{"compound": "AuCl3", "space_group": "P21/c", "method": "rev-vdW-DF2", "electron band mass [m₀]": 1.77}
{"compound": "Au₄Ge", "space_group": "I4/m", "system": "keeping the Au₄Sn lattice", "method": "r2SCAN", "mean NN distance [angstrom]": 2.949, "mean distance d_avg of the 12 nearest atoms from the Ge site [angstrom]": 2.973}
{"compound": "MgPb3Se2Te2", "space_group": "Cmmm", "method": "LDA", "computed energy gap [eV]": 0.23}
{"compound": "Cr₃Ir", "space_group": "Pm3̄m", "method": "BEEF-vdW", "DOS within ~0.2 eV of E_F [states/eV per atom]": 1.349, "avg. Fermi velocity v_F [10⁵ m/s]": 3.850, "Voigt–Reuss–Hill shear modulus [GPa]": 107.1, "Young's modulus (Voigt–Reuss–Hill average) [GPa]": 283.9, "C11 [GPa]": 357.5, "C12 [GPa]": 226.4}